When the reaction MoO2(CH3C(O)CHC(CH2)O)(acac)* → MoO2(acac)* + CH3C(O)CHC(CH2)O* on Mo(321) (acac: acetylacetonate) is calculated with harmonic transition-state theory on rev-vdW-DF2 (remark: this method missed its lab check on barriers; the barrier may be far too high, as the path may not begin at the reactant's lowest pose; an earlier saddle may be higher), the decadic logarithm of the forward rate coefficient in s⁻¹ at 200 °C is 5.6, the decadic logarithm of the forward rate coefficient in s⁻¹ at 300 °C is 7.0, the decadic logarithm of the forward rate coefficient in s⁻¹ at 400 °C is 8.0 and the base-10 logarithm of the per-site reverse rate constant in s⁻¹ at 300 °C and unit coverages is -2.8.
We ran CCSD(T)//PBE0-D3(BJ) on the gas-phase reaction Sn(nPr)Cl3 → SnHCl3 + propene (remark: not checked against measurements) and found that its enthalpy of activation at 298 K (one step) is 293.7 kJ mol⁻¹.
We ran r2SCAN on heavily gallium-doped germanium (Fd-3m, 3.12% of sites substituted, 1.4×10²¹ cm⁻³) (periodic array of neutral dopants, at the undoped r2SCAN lattice, no spin-orbit coupling, conduction band edge taken at L) (remark: not checked against measurements) and found that its energy of the zone-centre electron valley measured from the conduction-band edge, without doping is -0.061 eV, its Gamma-valley energy shift with respect to the CB edge due to doping is 0.022 eV, its energy of the Δ valley (0.81 of the way from Γ to X) above the conduction band minimum in the undoped host is 0.346 eV and its change from undoped to doped in the band-edge-referenced energy of the conduction valley 0.81 of the way from the zone centre to X is -0.025 eV.
When the band of the wag of SiH2 bonded to two Si (mixed with the twist of SiH2 bonded to two Si; one mode per cell) at the reacting site after the step Si2H6(g) → Si2H5* + H* (at the two atoms of one dimer (bare Si and bare Si)) on clean Si(001)-(2×1) surface (2.4 nm² cell) is calculated with r2SCAN+rVV10 (remark: the product may have lower forms), the harmonic frequency is 647 cm⁻¹.
We ran transition-state theory on HSE06-D3(BJ)//r2SCAN+rVV10 on the reaction O-[C3H9Si]* + Hf(NMe2)4 → O-Hf(NMe2)3* + [C3H9Si]NMe2 (Hf(NMe2)4 = tetrakis(dimethylamido)hafnium) at a full inhibitor layer of (dimethylamino)trimethylsilane (bound by SiMe3(NMe2) + H* → SiC3H9* + C2H7N; 2.7 per nm²), less one molecule per cell, on amorphous MoO3 with 4.1 OH per nm² (a model of molybdenum's native oxide) (1.46 nm² cell, gas at 10 Pa) (remark: not checked against measurements; from a constrained structure, not a true saddle; its electronic state is in doubt; may be too low, as electrons probably enter the slab's coarsely sampled conduction band; one patch of a glass that a learned potential made; with estimated vibrations) and found that its lg(k/s⁻¹) for the reaction starting from the adsorbed state, 250 °C is -15.6.
We ran RPBE on r2SCAN geometries on the recoil ejection of O from the surface of amorphous SiO2 with 4.1 Si-CH3 per nm² (kick along the outward normal to the O atom, which has 2 O-Si bonds to the surface and lies 1.86 Å below the highest atom, 1.45 nm² cell at 0 K) (remark: not checked against measurements; a learned potential made the glass) and found that its neutral O removal energy at frozen geometry is 8.40 eV.
We ran r2SCAN on an O atom (bonded to 2 In and 1 Zn; to 3 In and 1 Zn without the defect; 3.07 Å from the defect) at an O vacancy (charge +2; the missing O was bonded to 1 In, 1 Ga and 1 Zn; nearest metals Zn at 2.2 Å, Ga at 3.0 Å, Zn at 3.4 Å, In at 3.4 Å and Zn at 3.4 Å) in a-InGaZnO₄ at a low density of 5.24 g/cm³ (remark: not checked against measurements; a learned potential made the glass; the structure isn't a minimum in HSE06; includes a lasting rearrangement of the glass; without the cell's charged background, about 0.2 eV higher per unit of positive charge; with the core hole its sign may differ) and found that its initial-state O 1s core-level binding energy shift relative to the O average in the defect-free film is -0.16 eV and its ΔE_B(O 1s, initial state) with respect to the same site in the defect-free cell is -0.40 eV.
We ran ωB97M-V//ωB97X-D3(BJ) on the gas-phase dissociation TaH2Cl⁻ → TaH2⁻ + Cl (remark: not checked against measurements; a ground state's spin is unsure) and found that its dissociation energy D_0 is 5.39 eV.
When N on O's site in amorphous In-Ga-Zn oxide (In:Ga:Zn = 2:3:1) (at an O site originally bonded to Ga at 1.98 Å, In at 2.14 Å, In at 2.20 Å, In at 2.28 Å, Fermi level at the conduction band minimum, against ½N2 and ½O2) is calculated with DD-PBE0 (remark: a learned potential made the glass; not checked against measurements, and a related check on crystals missed; a single hole may be bound too weakly; one site in one model), the E_f (q = 0) is 5.06 eV.
We ran ωB97M-V//PBE0-D3(BJ) on the gas-phase reaction BCl2(NHEt) → BHCl2 + HN=CHMe (remark: not checked against measurements) and found that its molar enthalpy of reaction, Δ_rH_m, at 298 K is 223.5 kJ mol⁻¹, its reaction Gibbs free energy at 298 K and 1 bar is 175 kJ mol⁻¹, its reaction Gibbs free energy at 500 K and 1 bar is 140 kJ mol⁻¹ and its reaction Gibbs free energy at 700 K and 1 bar is 106 kJ mol⁻¹.
We ran transition-state theory on HSE06-D3(BJ)//r2SCAN+rVV10 on the reaction O-H* + O-Hf(C5H5)(NMe2)2* → (O)2Hf(C5H5)(NMe2)* + HNMe2 (later ligand exchange; following O-H* + HfCp(NMe2)3 → O-Hf(C5H5)(NMe2)2* + HNMe2; the grafted Hf is bonded to one O and one OH of the surface) on hydroxylated hexagonal-phase La₂O₃ (0001) (OH coverage = 10.0 nm⁻²) (1.20 nm² cell) (remark: r2SCAN+rVV10 missed its lab check on barriers; the products lie above the transition state) and found that its log10 k (k in s⁻¹) at 100 °C is 9.6, its log10 k (k in s⁻¹) at 200 °C is 10.3, its log10 k (k in s⁻¹) at 300 °C is 10.7 and its log10 k (k in s⁻¹) at 400 °C is 11.0.
When Pt_Zn in ZnO (zinc monoxide) (charge +1, spin 1/2, about Cs symmetry, nucleus: O with 4 Zn at 1.98 to 1.99 Å, 3.4 Å from the atom with the most spin) is calculated with HSE06, the a_iso(¹⁷O) is -11.4 MHz, the oxygen-17 anisotropic hyperfine constant b, defined by A∥ = a + 2b is -2.38 MHz, the ¹⁷O quadrupolar coupling constant C_Q is 0.49 MHz, the η is 0.05, the Voronoi spin population of the atom is 0.017 electrons and the s-orbital spin population in the atom's PAW sphere is 0.001 electrons.
When self-localized holes in the peroxide configuration (q = +2) in an amorphous In-Ga-O network with 1 In to every 1 Ga (mean over sites at the top of the valence band, Fermi level at the conduction band minimum, against the perfect film) is calculated with r2SCAN (remark: a learned potential made the glass; not checked against measurements, and a related check on crystals missed), the E_f (q = +2) is 2.83 eV.
We ran r2SCAN+rVV10//rev-vdW-DF2 on the H-transfer step from adsorbed CH₂C to the W(110) surface, CH₂C* → CHC* + H* (remark: the same calculation in rev-vdW-DF2 missed its lab check) and found that its activation energy from the adsorbed reactant is 0.11 eV.
We ran PBEsol on the band of the Ga-O stretch of OH bonded to Ga (the highest in wavenumber of 3 such; 4 modes per cell) on (010) facet of beta-phase Ga₂O₃ hydroxylated to 5.8 terminal and 5.8 bridging OH sites per nm² (1.4 nm² cell) and found that its average length of the stretching bonds is 1.813 angstrom.
We ran HSE06-D3(BJ)//r2SCAN+rVV10 on the reaction O-H* + MoOCl4 → O-MoOCl3* + HCl on model native oxide of Cu: Cu₂O(100), bridging OH coverage 5.6 per nm² (1.43 nm² cell) (remark: not checked against measurements; its electronic state is in doubt) and found that its reaction energy to the adsorbed products, relative to the separated reactants is -2.09 eV, its overall reaction energy, separated reactants to separated products is -1.87 eV and its energy cost of desorbing the volatile by-product is 0.22 eV.
When the gas-phase reaction Al(EtCp)Cl2 → AlCl2 + EtCp is calculated with a collision-limit estimate on PBE0-D3(BJ) with Lindemann falloff (remark: not checked against measurements), the upper-limit log10 k (k in s⁻¹) at 300 °C with 100 Pa of N₂ as bath gas is -9.9.
When Pt_Al in NiAl(110) (Al/Ni-terminated, site depth 4.2 Å) is calculated with RPBE on rescaled rev-vdW-DF2 geometries (remark: the same calculation in rev-vdW-DF2 missed its lab check on pure metals), the substitution energy of Pt for Al relative to bulk Pt and bulk Al is 0.58 eV.
We ran scalar-relativistic CCSD(T) on the Sr + Bi system (two neutral atoms in free space) (lowest electronic state found, spin-unrestricted) (remark: unlike r2SCAN's) and found that its net number of unpaired electrons at 0.45 Å is 7.
When N_O in a-In₂O₃ (at an O site originally bonded to In at 2.10 Å, In at 2.18 Å, In at 2.21 Å, In at 2.22 Å, Fermi level at the conduction band minimum, against ½N2 and ½O2) is calculated with r2SCAN (remark: a learned potential made the glass; not checked against measurements, and a related check on crystals missed; a single hole may be bound too weakly; one site in one model), the E_f (q = 0) is 4.63 eV.
When the gas-phase dissociative electron attachment e⁻ + C2F3Br → CFBr⁻ + CF2 (parent molecule: bromotrifluoroethylene) is calculated with ωB97M-V//ωB97X-D3(BJ) (remark: not checked against measurements), the reaction threshold energy from thermochemistry at 0 K is 2.24 eV.
When CoTaSi [No. 62] (r2SCAN structure, axes b < a < c) is calculated with r2SCAN with spin–orbit coupling, the average Fermi velocity is 2.26 ×10⁵ m/s.
When an O atom (bonded to 2 In and 1 Zn at 1.91 to 2.04 Å) in amorphous phase of In-Ga-Zn-O with 10:1:1 cation stoichiometry (defect-free, quenched sample 4) is calculated with r2SCAN with semicore states (remark: such values missed their lab check; a learned potential made the glass), the electric quadrupole coupling constant C_Q of the O-17 nucleus is 4.55 MHz.
We ran r2SCAN+rVV10 on AlMe2Cl adsorbed on graphite(0001) (coverage 0.77 per nm², intact) and found that its surface distortion energy is 0.01 eV, its deformation energy of the adsorbate is 0.04 eV, its interaction energy (E_int) of the distorted fragments, adsorbate and surface is -0.61 eV and its nonlocal dispersion contribution to the adsorption energy is -0.36 eV.
We ran CCSD(T)//ωB97X-D3(BJ) on gaseous MgClBr (name: bromochloromagnesium) and found that its VIE is 10.96 eV.
When the initial uptake of bis(2,4-dimethylpentadienyl)ruthenium with no inhibitor on (100)-oriented Cu₂O carrying 5.6 OH/nm² in bridge sites (simulating copper's native oxide) relative to an amorphous SiO₂ substrate carrying 4.1 OH/nm² (precursor at 10 Pa) is calculated with transition-state theory on HSE06-D3(BJ)//r2SCAN+rVV10 (no better than guessing on published processes) (remark: r2SCAN+rVV10 missed its lab check on sticking probabilities; first steps on ideal surfaces, not a film's selectivity; one patch of a glass that a learned potential made; the slab has a lower form; this approach missed its lab check on selectivity; uptake on SiO2 is rough; uptake on oxidised Cu may be too low), the log₁₀ of the uptake-rate ratio of oxidized Cu to SiO₂ at 250 °C is 1.5 and the log₁₀ of the uptake-rate ratio of oxidized Cu to SiO₂ at 350 °C is 1.4.
When the gas-phase reaction Sn(OMe)4 + H2S → Sn(OMe)3(SH) + MeOH is calculated with PBE0-D3(BJ) (remark: not checked against measurements; the reactants first form a complex; the barrier from the reactants' complex may be much higher), the one-step activation enthalpy at 298 K relative to the separated reactants is -16.7 kJ mol⁻¹ and the ΔS‡ (298 K, 1 bar), one step, relative to separated reactants is -163 J/(mol K).
We ran one-shot HSE06 on r2SCAN+rVV10 orbitals and geometries on an M-phase (P21/c) HfO₂ (111) film with 5 layers of metal ions and vacuum on both sides (with 6 H2O taken up on each face per 49 Å² cell) (remark: not checked against measurements) and found that its E − E_ref (ref.: bulk monoclinic P21/c with isolated H₂O at 0 K) is -131.0 meV per cation.
When the reaction Si2H6(g) → Si2H5* + H* (dissociative adsorption) at the two atoms of one dimer (bare Ge and bare Ge) on clean Si(001)-(2×1) (2.36 nm² cell) is calculated with r2SCAN+rVV10 (remark: not checked against measurements), the reactant adsorption energy (negative if bound) is -0.61 eV and the ΔE_rxn from the separated reactants to the product is -1.92 eV.
When the reaction Al(N(CH3)2)3I* → Al(N(CH3)2)2I* + N(CH3)2* on Al-terminated Al3Ti(110) is calculated with RPBE//rev-vdW-DF2 (remark: this method puts whole depositions too far uphill), the reaction energy at infinite separation of the adsorbed species is -1.18 eV.
We ran scalar-relativistic r2SCAN on the N + Re system (two neutral atoms in free space) (lowest electronic state found, relative to the separate atoms) (remark: not checked against measurements) and found that its pair interaction energy at an interatomic distance of 0.5 Å is 781.5 eV, its pair interaction energy at an interatomic distance of 0.6 Å is 429.2 eV and its pair interaction energy at an interatomic distance of 0.7 Å is 240.0 eV.
When TaF3 adsorbed on Al-terminated Al3Ta(110) is calculated with rev-vdW-DF2 (remark: this method missed its lab check on binding energies), the Gibbs free energy change on adsorption (harmonic) at 200 °C and 10 Pa is -1.98 eV, the Gibbs free energy change on adsorption (harmonic) at 300 °C and 10 Pa is -1.71 eV and the Gibbs free energy change on adsorption (harmonic) at 400 °C and 10 Pa is -1.44 eV.